* CaGeF6 [No. 225]: r2SCAN0 formation energy from the elements -3.40 eV atom⁻¹
* CsCl-type CsF [Pm-3m]: HSE06 theoretical energy band gap 7.96 eV; vs experiment: CsF (rock salt, Fm-3m): band gap = 9.8 eV (mostly low-temperature values)